NdSmAl2O6 [R32] was studied in r²SCAN, where its density equals 7.03 g/cm3 and its formation energy with respect to competing phases equals 3 meV per atom.
MgSi2B12 [Cmc21] was studied in r²SCAN, where its density equals 2.47 g/cm3, its formation energy with respect to competing phases equals 24 meV per atom and its E_coh per atom equals 5.80 eV/atom.
Hf4As8O27 [P1] was studied in r²SCAN, where its density equals 4.71 g/cm3, its formation energy with respect to competing phases equals 33 meV per atom and its E_coh per atom equals 5.27 eV/atom.
Within r²SCAN+rVV10, GaGeSe4 [I-42m] is found to have a density of 4.88 g/cm3, a formation energy with respect to competing phases of 81 meV per atom, an E_coh per atom of 3.34 eV/atom and a DOS at the Fermi level of 0.50 per eV per atom.
Within HSEsol, Ag15CuCd8Ge8Se32 [P1] is found to have a density of 5.79 g/cm3 and a formation energy with respect to competing phases of 32 meV per atom.
Within r²SCAN+rVV10, Zn3As2S2 [I41/amd] is found to have a density of 4.69 g/cm3, a formation energy with respect to competing phases of 62 meV per atom, an E_coh per atom of 3.05 eV/atom and a DOS at the Fermi level of 0.15 per eV per atom.
When WTe2 (Pmn21) is measured, the density is 9.4 g/cm³. WTe2 [R3m] was studied in r²SCAN+rVV10, where its density equals 9.34 g/cm3, its formation energy with respect to competing phases equals 37 meV per atom and its E_coh per atom equals 4.51 eV/atom.
Within r²SCAN, Al3TaN4 [P63mc] is found to have a density of 6.27 g/cm3, a formation energy with respect to competing phases of 173 meV per atom and an E_coh per atom of 6.13 eV/atom.
Ag2SiTe3 [Imm2] was studied in HSE06, where its density equals 5.66 g/cm3.
Ta3Co3GaSiAs [P212121] was studied in r²SCAN, where its density equals 12.18 g/cm3, its formation energy with respect to competing phases equals 77 meV per atom, its E_coh per atom equals 5.83 eV/atom and its DOS at the Fermi level equals 0.23 per eV per atom.
NbPt [P4/nmm] was studied in r²SCAN, where its density equals 14.46 g/cm3, its formation energy with respect to competing phases equals 251 meV per atom, its E_coh per atom equals 6.51 eV/atom and its DOS at the Fermi level equals 0.63 per eV per atom.
Within r²SCAN, Sc2HfTaOs4 [R-3m] is found to have a density of 15.34 g/cm3, a formation energy with respect to competing phases of -9 meV per atom, an E_coh per atom of 7.49 eV/atom and a DOS at the Fermi level of 0.26 per eV per atom.
SrYSc4Ga2Si2S2 [Pmmn] was studied in PBEsol, where its density equals 4.26 g/cm3, its formation energy with respect to competing phases equals 19 meV per atom and its DOS at the Fermi level equals 0.50 per eV per atom.
Within r²SCAN, Zn19Hf20N40 [Cm] is found to have a density of 9.18 g/cm3, a formation energy with respect to competing phases of 78 meV per atom and an E_coh per atom of 5.50 eV/atom.
Within r²SCAN, CrIrAu [P4/nmm] is found to have a density of 16.18 g/cm3, a formation energy with respect to competing phases of 97 meV per atom, an E_coh per atom of 4.76 eV/atom and a DOS at the Fermi level of 0.78 per eV per atom.
Experiment gives PbO (phase not stated) a density of 9.3 g/cm³ and a cohesive energy of 662 kJ/mol (heats of formation). PbO [Pcca] was studied in r²SCAN+rVV10, where its density equals 9.83 g/cm3, its formation energy with respect to competing phases equals 31 meV per atom and its E_coh per atom equals 4.22 eV/atom.